harmonic transition-state theory on optB88-vdW//rev-vdW-DF2 gives cyclo[C(CH)CHCHCHCH](ads) + O(ads) → cyclo[C(C)CHCHCHCH](ads) + OH(ads) on Ru(0001) (remark: the same calculation in rev-vdW-DF2 missed its lab check on barriers) a log10 of the forward rate constant in s⁻¹ (200 °C, per site at unit coverages) of -1.6, a log10 of the forward rate constant in s⁻¹ (300 °C, per site at unit coverages) of 1.0, a log10 of the forward rate constant in s⁻¹ (400 °C, per site at unit coverages) of 2.8 and a log10 of the backward rate constant in s⁻¹ (300 °C, per site at unit coverages) of 4.8.
ωB97M-V//ωB97X-D3(BJ) gives the gas-phase dissociation OEt⁺ (rearranged) → C2H5 + O⁺ (parent molecule: ethoxyl radical) (remark: not checked against measurements; unsure, as CCSD(T) disagrees) a dissociation energy at 0 K of 11.54 eV.